Computed values

Crystal; Symmetry; Functional; Result
Ca6Ag5Si; Cmmm; r2SCAN; "nearest-neighbour bond length d(Ca–Si) 3.11 Å; nearest-neighbour bond length d(Ca–Ag) 3.14 Å"
RbSb; P2_12_12_1; r2SCAN+rVV10; "slope of E_g versus pressure 64.4 meV/GPa; calculated band-gap deformation potential dE_g/d ln V -0.95 eV; calculated dE_g^dir/d ln V -0.95 eV; bulk modulus −V(∂P/∂V) 14.7 GPa"
TlSn2Br6; C2/m; r2SCAN+rVV10; DOS at the Fermi level 0.13 per eV per atom
Sc2Au8Ga; Immm; r2SCAN; DOS(E_F) (with SOC) 0.27 per eV per atom